With DFT (PBEsol), we obtain for an In-for-Mg substitution (In_Mg) in Sn2Mg2P3As (C2, No. 5) (substitution level 1/12) (remark: doubtful) a substitution energy of 1.21 eV.

With DFT (PBEsol), we obtain for SrGeF (R-3m, No. 166) an elastic Debye temperature of 330.4 K.

Calculations on MoGeO2 (R-3m, No. 166) with DFT (PBEsol) (remark: without LO-TO splitting) yield a highest zone-center phonon of 599 cm-1.

Calculations on the (110) surface of Rb2PdCl3I (Amm2) (8.2 Å film) with DFT (PBEsol) yield an electron affinity of 3.87 eV.

Calculations on the (100) surface of Ni2CoW (I4/mmm, No. 139) (3.5 Å thick film) with HSE03 (remark: doubtful: the cells may be in different spin or electronic states, so their differences needn't come from the stated change) yield a density of states within about 0.2 eV of the Fermi level of 0.776 states/eV per atom.

With PET-OMat-S (machine-learned potential), we obtain for Ni2Y7Se2 (Imm2, No. 44) an elastic Debye temperature of 272.4 K.

With rVV10, we obtain for neutral antisite Se on the Ga sublattice (Se_Ga) (site 4 of 4) in Ga2TeSe (P-1, No. 2) (pure-element reservoirs, 32-atom supercell) a formation energy of 1.70 eV.

With DFT (PBEsol), we obtain for Sc2SiS (R-3m, No. 166) a bulk modulus of 90 GPa.

Calculations on a Ca-for-Sr substitution (Ca_Sr) in strontium lutetium oxide (Cmcm, No. 63) (substitution level 1/4) with mBEEF (remark: doubtful: it includes the strain energy of another functional's geometry) yield a substitution energy of -0.13 eV.

With DFT (PBEsol), we obtain for a neutral Zr vacancy in Zr2V3W (R-3m) (24-atom cell) a density of states within about 0.4 eV of the Fermi level of 1.427 states/eV per atom.

Calculations on Hf substituting for Co in Co2B (I4/mcm) (1 in 16) with hybrid DFT (HSE06) yield a density of states within about 0.4 eV of the Fermi level of 0.212 states/eV per atom, a spin polarisation near the Fermi level of 22.55 %, a net spin moment of the cell of 21 μB and a largest spin moment on one atom of 1.857 μB.

With HSEsol, we obtain for NiScMg (P4/mmm, No. 123) a density of states within about 0.2 eV of the Fermi level of 0.496 states/eV per atom.